Computed values

With PBE, we obtain for Hg3S2F2 (I213) a formation energy of -0.77 eV per atom.
With r2SCAN+U, we obtain for monoclinic V₁₂O₂₉(O₂) (Pm, #6) a formation energy of -2.21 eV per atom.
Calculations on AlCrVO7 (P21/c) with r2SCAN yield a formation energy of -2.34 eV per atom.
Calculations on tetragonal Sr₂ThTe₄ (I4̄2d, #122) with r2SCAN+rVV10 yield a formation energy of -1.75 eV per atom.
Calculations on trigonal Li₂MnO₂ (P3̄m1, #164) with PBE yield a formation energy of -1.59 eV per atom.
With r2SCAN, we obtain for tetragonal Ag₄O₃ (I4₁/amd, #141) (treated as non-magnetic) a formation energy of -0.13 eV per atom.
With r2SCAN, we obtain for Co4Si3P (R3) a formation energy of -0.38 eV per atom.
Calculations on orthorhombic RbFeBeAs₂ (Cccm, #66) with r2SCAN+rVV10 yield a formation energy of -0.43 eV per atom.
With r2SCAN, we obtain for orthorhombic CsNaSiO₃ (Fmmm, #69) a formation energy of -2.39 eV per atom.
With r2SCAN, we obtain for rhombohedral Rb₄Au₉ (R3̄m, #166) a formation energy of -0.26 eV per atom.
With r2SCAN+rVV10, we obtain for KN3 (R-3m) a formation energy of -0.18 eV per atom. Measurements on KN3 (I4/mcm) find a formation enthalpy of -1.4 kJ/mol, or -0.00363 eV/atom (298 K).
With r2SCAN+rVV10, we obtain for monoclinic Cs₂CrPS₅ (P2₁, #4) a formation energy of -0.94 eV per atom.
Calculations on orthorhombic NaCuZrS₃ (Pnma, #62) with r2SCAN yield a formation energy of -1.41 eV per atom.
Calculations on anatase-type tantalum oxynitride with r2SCAN+rVV10 yield a formation energy of -2.14 eV per atom.
Calculations on orthorhombic CsV₂F₆ (Imma, #74) with r2SCAN yield a formation energy of -3.26 eV per atom.
Calculations on cubic zinc hexafluorozirconate (ZnZrF₆) (Fm3̄m, #225) with PBE yield a formation energy of -3.21 eV per atom.
With PBE, we obtain for cubic TbTmF₆ (Fm3̄m, #225) a formation energy of -4.12 eV per atom.
Calculations on tetragonal MnOsO₄ (I4₁md, #109) with r2SCAN+U yield a formation energy of -1.56 eV per atom.
With r2SCAN+rVV10, we obtain for LiBaAgS2 (I-4m2) a formation energy of -1.45 eV per atom.
Calculations on tetragonal tetrapalladium sulfide (Pd₄S) (P4̄2₁c, #114) with r2SCAN yield a formation energy of -0.22 eV per atom. As measured, Pd4S (P-421c) has a formation enthalpy of -67 kJ/mol, or -0.139 eV/atom (298 K).
With r2SCAN, we obtain for cubic FeCo (Fd3̄m, #227) a formation energy of -0.10 eV per atom.
Calculations on orthorhombic K₂PdBr₂F₂ (Cmmm, #65) with r2SCAN+rVV10 yield a formation energy of -1.84 eV per atom.
With r2SCAN+U, we obtain for orthorhombic MnV₂O₅ (Cmcm, #63) a formation energy of -2.38 eV per atom.
With r2SCAN+rVV10, we obtain for rhombohedral TlLuS₂ (R3̄m, #166) a formation energy of -1.69 eV per atom.
With r2SCAN, we obtain for MnCoB (P4/mbm) (no spin) a formation energy of -0.05 eV per atom.
With r2SCAN+rVV10, we obtain for Rb2CuHgBr6 (P1) a formation energy of -1.07 eV per atom.
With PBE, we obtain for Y2Hf5O13 (P1) a formation energy of -3.46 eV per atom.
With r2SCAN, we obtain for orthorhombic Cu₂NiO₃ (Pmmn, #59) a formation energy of -0.86 eV per atom.
With r2SCAN, we obtain for monoclinic TlLu₅S₈ (C2/m, #12) a formation energy of -2.11 eV per atom.
With r2SCAN, we obtain for monoclinic AcPt₂Sn₂ (P2₁/m, #11) a formation energy of -0.99 eV per atom.
Calculations on tetragonal Na₂Au (I4/mcm, #140) with r2SCAN yield a formation energy of -0.28 eV per atom.
With r2SCAN, we obtain for monoclinic NaPt₂As₂ (P2₁/m, #11) a formation energy of -0.44 eV per atom.